Simulation summary

r2SCAN predicts that CrTiO$_4$(SO$_4$) (P1, no. 1) has an electron density of states mass of 3.9 m_e, an effective density of conduction states at 300 K of 2e+20 per cm³, a distance to the next conduction band of 0.10 eV, a hole density of states mass of 20 m_e, an effective density of valence states at 300 K of 2.2e+21 per cm³ and a distance to the next valence band of 0.04 eV. r2SCAN predicts that Sr$_3$Ga$_4$O$_9$ (P$\bar{1}$, no. 2) has an electron density of states mass of 0.38 m_e, an effective density of conduction states at 300 K of 6e+18 per cm³, a distance to the next conduction band of 1.91 eV, a hole mass of 15 m_e, a hole density of states mass of 13 m_e and an effective density of valence states at 300 K of 1.2e+21 per cm³. r2SCAN gives K$_2$CeW$_3$O$_{12}$ (R$\bar{3}$m, no. 166) an electron density of states mass of 27 m_e, an effective density of conduction states at 300 K of 3.6e+21 per cm³, a distance to the next conduction band of 0.00 eV, a hole mass of 2.6 m_e, a hole density of states mass of 5.2 m_e and an effective density of valence states at 300 K of 3e+20 per cm³. r2SCAN predicts that Pb$_2$Zn$_3$(PO$_4$)$_2$(TeO$_3$)$_2$ (P2$_1$/c, no. 14) has an electron density of states mass of 0.51 m_e, an effective density of conduction states at 300 K of 9.1e+18 per cm³, a distance to the next conduction band of 0.54 eV, a hole mass of 2.7 m_e, a hole density of states mass of 3.0 m_e and an effective density of valence states at 300 K of 1.3e+20 per cm³. r2SCAN gives Rb$_4$P$_2$S$_6$·6H$_2$O (P2$_1$/c, no. 14) an electron density of states mass of 2.1 m_e, an effective density of conduction states at 300 K of 7.9e+19 per cm³, a distance to the next conduction band of 0.00 eV, a hole mass of 21 m_e, a hole density of states mass of 13 m_e and an effective density of valence states at 300 K of 1.2e+21 per cm³. r2SCAN+U predicts that Fe$_3$VSb$_2$(PO$_4$)$_6$ (P1, no. 1) has an electron density of states mass of 21 m_e, an effective density of conduction states at 300 K of 2.5e+21 per cm³, a distance to the next conduction band of its spin of 0.04 eV, a distance to the conduction bottom of the other spin of 0.03 eV, a hole mass of 38 m_e and a hole density of states mass of 12 m_e. r2SCAN gives RbLiOsO$_4$ (I$\bar{4}$, no. 82) an electron density of states mass of 8.8 m_e, an effective density of conduction states at 300 K of 6.5e+20 per cm³, a distance to the next conduction band of 0.42 eV, a hole mass of 25 m_e, a hole density of states mass of 26 m_e and an effective density of valence states at 300 K of 3.3e+21 per cm³. r2SCAN predicts that Zr3Ni4Bi4 (I-42m) has an electron density of states mass of 1.0 m_e, an effective density of conduction states at 300 K of 2.6e+19 per cm³, a distance to the next conduction band of 0.00 eV, a hole mass of 0.70 m_e, a hole density of states mass of 2.0 m_e and an effective density of valence states at 300 K of 7.2e+19 per cm³. r2SCAN predicts that LuGaO3 (P63/mmc) has an electron density of states mass of 0.34 m_e, an effective density of conduction states at 300 K of 5e+18 per cm³, a distance to the next conduction band of 1.11 eV, a hole mass of 1.4 m_e, a hole density of states mass of 2.1 m_e and an effective density of valence states at 300 K of 7.5e+19 per cm³. r2SCAN+rVV10 gives C4H12N2NiO6S2 (P21/c) an electron density of states mass of 13 m_e, an effective density of conduction states at 300 K of 1.1e+21 per cm³, a distance to the next conduction band of its spin of 0.00 eV, a distance to the conduction bottom of the other spin of 2.43 eV, a hole mass of 7.0 m_e and a hole density of states mass of 3.9 m_e. r2SCAN predicts that SrAs$_2$O$_6$ (P$\bar{3}$1m, no. 162) has an electron density of states mass of 0.48 m_e, an effective density of conduction states at 300 K of 8.3e+18 per cm³, a distance to the next conduction band of 1.68 eV, a hole mass of 6.5 m_e, a hole density of states mass of 17 m_e and an effective density of valence states at 300 K of 1.8e+21 per cm³. r2SCAN+rVV10 predicts that Rb$_3$Sm$_3$ZrSe$_8$ (R$\bar{3}$m, no. 166) has an electron density of states mass of 0.72 m_e, an effective density of conduction states at 300 K of 1.5e+19 per cm³, a distance to the next conduction band of 0.18 eV, a hole mass of 0.71 m_e, a hole density of states mass of 1.6 m_e and an effective density of valence states at 300 K of 5.3e+19 per cm³. r2SCAN+U+rVV10 gives KCdCoCl$_5$ (C2/c, no. 15) an electron density of states mass of 5.4 m_e, an effective density of conduction states at 300 K of 3.1e+20 per cm³, a distance to the next conduction band of its spin of 0.00 eV, a hole mass of 4.1 m_e, a hole density of states mass of 3.7 m_e and an effective density of valence states at 300 K of 1.8e+20 per cm³. r2SCAN gives Sr$_3$(BH$_4$)$_3$(BO$_3$) (Cmc2$_1$, no. 36) an electron density of states mass of 0.83 m_e, an effective density of conduction states at 300 K of 1.9e+19 per cm³, a distance to the next conduction band of 0.32 eV, a hole mass of 3.5 m_e, a hole density of states mass of 3.2 m_e and an effective density of valence states at 300 K of 1.4e+20 per cm³. r2SCAN predicts that GeAs$_2$O$_7$ (P$\bar{1}$, no. 2) has an electron density of states mass of 0.45 m_e, an effective density of conduction states at 300 K of 7.6e+18 per cm³, a distance to the next conduction band of 1.98 eV, a hole mass of 5.8 m_e, a hole density of states mass of 6.5 m_e and an effective density of valence states at 300 K of 4.2e+20 per cm³. r2SCAN gives CsRbAu2 (Amm2) an electron density of states mass of 0.61 m_e, an effective density of conduction states at 300 K of 1.2e+19 per cm³, a distance to the next conduction band of 1.42 eV, a hole mass of 0.39 m_e, a hole density of states mass of 0.57 m_e and an effective density of valence states at 300 K of 1.1e+19 per cm³. r2SCAN gives K$_2$Cu$_3$P$_4$O$_{12}$F$_4$ (P2$_1$/c, no. 14) an electron density of states mass of 8.4 m_e, an effective density of conduction states at 300 K of 6.2e+20 per cm³, a distance to the next conduction band of its spin of 0.00 eV, a distance to the conduction bottom of the other spin of 0.09 eV, a hole mass of 5.5 m_e and a hole density of states mass of 7.9 m_e. r2SCAN+rVV10 gives Ba$_3$Sb$_4$Se$_9$ (P2$_1$/c, no. 14) an electron density of states mass of 1.9 m_e, an effective density of conduction states at 300 K of 6.6e+19 per cm³, a distance to the next conduction band of 0.00 eV, a hole mass of 3.7 m_e, a hole density of states mass of 6.2 m_e and an effective density of valence states at 300 K of 3.9e+20 per cm³. r2SCAN gives Zn$_2$WMoN$_4$ (P$\bar{6}$m2, no. 187) an electron density of states mass of 1.7 m_e, an effective density of conduction states at 300 K of 5.7e+19 per cm³, a distance to the next conduction band of 1.02 eV, a hole mass of 0.75 m_e, a hole density of states mass of 0.74 m_e and an effective density of valence states at 300 K of 1.6e+19 per cm³. r2SCAN gives LiSbF$_6$ (R$\bar{3}$, no. 148) an electron density of states mass of 1.0 m_e, an effective density of conduction states at 300 K of 2.5e+19 per cm³, a hole mass of 18 m_e, a hole density of states mass of 37 m_e, an effective density of valence states at 300 K of 5.6e+21 per cm³ and a distance to the next valence band of 0.00 eV. r2SCAN predicts that Na$_4$Pm$_3$SmS$_8$ (R$\bar{3}$m, no. 166) has an electron density of states mass of 1.2 m_e, an effective density of conduction states at 300 K of 3.2e+19 per cm³, a distance to the next conduction band of 0.01 eV, a hole mass of 1.4 m_e, a hole density of states mass of 4.6 m_e and an effective density of valence states at 300 K of 2.5e+20 per cm³. r2SCAN gives Li6CuF8 (I4/mmm) an electron density of states mass of 6.5 m_e, an effective density of conduction states at 300 K of 4.1e+20 per cm³, a distance to the conduction bottom of the other spin of 4.51 eV, a hole mass of 12 m_e, a hole density of states mass of 6.7 m_e and an effective density of valence states at 300 K of 4.3e+20 per cm³. r2SCAN+rVV10 predicts that FrIBr2 (R-3m) has an electron density of states mass of 2.1 m_e, an effective density of conduction states at 300 K of 7.6e+19 per cm³, a distance to the next conduction band of 3.23 eV, a hole mass of 1.6 m_e, a hole density of states mass of 4.0 m_e and an effective density of valence states at 300 K of 2e+20 per cm³. r2SCAN+rVV10 gives NaPb$_2$ICl$_4$ (C2/m, no. 12) an electron density of states mass of 0.70 m_e, an effective density of conduction states at 300 K of 1.5e+19 per cm³, a distance to the next conduction band of 0.25 eV, a hole mass of 0.76 m_e, a hole density of states mass of 0.84 m_e and an effective density of valence states at 300 K of 1.9e+19 per cm³.